Calculated properties

Q: What does DFT (r2SCAN) give for a (10-1)-oriented ScHf5N3 surface (C2/m)?
A: The surface formation energy is 2.24 J m⁻².

Q: What does r2SCAN+rVV10 give for a (11-21)-oriented Rb2Na surface (P63/mmc) (remark: perhaps lowered by a distortion)?
A: The surface formation energy is 0.10 J m⁻².